Calculated properties

| crystal | symmetry | method | result |
|---|---|---|---|
| Rb<sub>4</sub>TlNi<sub>3</sub>F<sub>12</sub> | Im-3m | r2SCAN+U | average Rb Bader charge 0.90 e; average Tl Bader charge 1.39 e; average Ni Bader charge 1.49 e; average F Bader charge -0.79 e |
| Sc<sub>5</sub>Te | P4/mmm | r2SCAN meta-GGA | average Te Bader charge -1.60 e |
| BaZnSnF<sub>6</sub> | P3 | r2SCAN meta-GGA | average Ba Bader charge 1.75 e; average Zn Bader charge 1.49 e; average Sn Bader charge 1.61 e; average F Bader charge -0.81 e |
| NaNbO<sub>2</sub> | P6<sub>3</sub>/mmc | r2SCAN meta-GGA | average Na Bader charge 0.86 e; average Nb Bader charge 1.80 e; average O Bader charge -1.33 e |
| CaRuSb | P4/nmm | r2SCAN meta-GGA | average Ca Bader charge 1.35 e; average Ru Bader charge -0.70 e; average Sb Bader charge -0.65 e |
| La<sub>3</sub>MnFe<sub>8</sub> | R3m | r2SCAN meta-GGA | average La Bader charge 0.97 e; average Mn Bader charge 0.27 e; average Fe Bader charge -0.40 e |
| V<sub>2</sub>MoFe | P4/mmm | r2SCAN meta-GGA | average V Bader charge 0.72 e; average Mo Bader charge -0.68 e; average Fe Bader charge -0.75 e |
| AgZnIrF<sub>6</sub> | P-31c | r2SCAN meta-GGA | average Ag Bader charge 0.85 e; average Zn Bader charge 1.51 e; average Ir Bader charge 1.71 e; average F Bader charge -0.68 e |
| Ba8Cu3In4N5 | Immm | r2SCAN+rVV10 | average Ba Bader charge 1.24 e; average Cu Bader charge 0.17 e; average In Bader charge -0.56 e; average N Bader charge -1.64 e |
| Ca2CoTeO6 | P21/c | r2SCAN+U | average Ca Bader charge 1.61 e; average Co Bader charge 1.45 e; average Te Bader charge 3.41 e; average O Bader charge -1.35 e |
| BaCa3Se4 | P63/mmc | r2SCAN+rVV10 | average Ba Bader charge 1.39 e; average Ca Bader charge 1.51 e; average Se Bader charge -1.48 e |
| GdMg<sub>2</sub>Cu<sub>9</sub> | P6<sub>3</sub>/mmc | r2SCAN meta-GGA | average Gd Bader charge 1.55 e; average Mg Bader charge 1.55 e; average Cu Bader charge -0.52 e |
| Sr<sub>2</sub>Zn<sub>7</sub>In | P-4m2 | r2SCAN meta-GGA | average Sr Bader charge 1.37 e; average Zn Bader charge -0.36 e; average In Bader charge -0.22 e |
| Cs<sub>2</sub>TlScF<sub>6</sub> | Fm-3m | r2SCAN meta-GGA | average Cs Bader charge 0.92 e; average Tl Bader charge 0.88 e; average Sc Bader charge 2.22 e; average F Bader charge -0.82 e |
| SrPd2Sb | Pnma | r2SCAN meta-GGA | average Sr Bader charge 1.40 e; average Pd Bader charge -0.65 e; average Sb Bader charge -0.11 e |
| VWPt14 | P4/mmm | r2SCAN meta-GGA | average V Bader charge 1.44 e; average W Bader charge 1.48 e; average Pt Bader charge -0.21 e |
| GdBi<sub>2</sub>O<sub>4</sub>I | P4/mmm | r2SCAN meta-GGA | average Gd Bader charge 2.21 e; average Bi Bader charge 1.83 e; average O Bader charge -1.31 e; average I Bader charge -0.65 e |
| LiInUCl<sub>6</sub> | P-31c | r2SCAN+U | average Li Bader charge 0.92 e; average In Bader charge 0.86 e; average U Bader charge 2.44 e; average Cl Bader charge -0.70 e |
| In<sub>3</sub>Se | Imm2 | r2SCAN+rVV10 | average In Bader charge 0.30 e; average Se Bader charge -0.91 e |
| Co<sub>3</sub>(C<sub>4</sub>O<sub>4</sub>)<sub>2</sub>(OH)<sub>2</sub> | C2/m | r2SCAN meta-GGA | average Co Bader charge 1.45 e; average H Bader charge 0.58 e; average C Bader charge 0.88 e; average O Bader charge -1.25 e |
| Ba<sub>2</sub>RhCu | R3m | r2SCAN+rVV10 | average Ba Bader charge 0.81 e; average Rh Bader charge -1.16 e; average Cu Bader charge -0.45 e |
| La<sub>3</sub>Mg<sub>3</sub>Al<sub>8</sub> | Immm | r2SCAN meta-GGA | average La Bader charge 1.22 e; average Mg Bader charge 1.12 e; average Al Bader charge -0.88 e |
| LaYZnIn | F-43m | r2SCAN meta-GGA | average La Bader charge 1.17 e; average Y Bader charge 1.47 e; average Zn Bader charge -1.03 e; average In Bader charge -1.60 e |
| Cs<sub>2</sub>TeSe<sub>8</sub> | P-1 | r2SCAN+rVV10 | average Cs Bader charge 0.80 e; average Te Bader charge 0.35 e; average Se Bader charge -0.24 e |
| sodium silver niobium selenide (Na2AgNbSe4) | I-42m | r2SCAN meta-GGA | average Na Bader charge 0.87 e; average Ag Bader charge 0.31 e; average Nb Bader charge 1.70 e; average Se Bader charge -0.94 e |
| CaAg<sub>10</sub>Ga<sub>2</sub> | Fmmm | r2SCAN meta-GGA | average Ca Bader charge 1.46 e; average Ag Bader charge -0.17 e; average Ga Bader charge 0.13 e |
| ScAg<sub>3</sub> | Pmmn | r2SCAN meta-GGA | average Sc Bader charge 1.61 e; average Ag Bader charge -0.54 e |
| C<sub>6</sub>H<sub>2</sub>BrClI<sub>2</sub> | P2<sub>1</sub> | r2SCAN+rVV10 | average C Bader charge -0.05 e; average H Bader charge 0.10 e; average I Bader charge 0.17 e; average Br Bader charge -0.03 e; average Cl Bader charge -0.23 e |
| Mn<sub>2</sub>NiPd<sub>6</sub> | Fmmm | r2SCAN meta-GGA | average Mn Bader charge 0.89 e; average Ni Bader charge 0.15 e; average Pd Bader charge -0.32 e |
| SrY<sub>12</sub>Co<sub>6</sub> | Im-3 | r2SCAN meta-GGA | average Sr Bader charge 0.68 e; average Y Bader charge 0.91 e; average Co Bader charge -1.94 e |
| Ca<sub>2</sub>BiO<sub>4</sub> | Pbam | r2SCAN meta-GGA | average Ca Bader charge 1.58 e; average Bi Bader charge 2.13 e; average O Bader charge -1.32 e |
| C<sub>7</sub>H<sub>12</sub>Ag<sub>3</sub>N<sub>3</sub>O<sub>6</sub>S | P-1 | r2SCAN+rVV10 | average Ag Bader charge 0.55 e; average C Bader charge 0.30 e; average O Bader charge -1.32 e; average N Bader charge -1.17 e; average H Bader charge 0.36 e; average S Bader charge 3.37 e |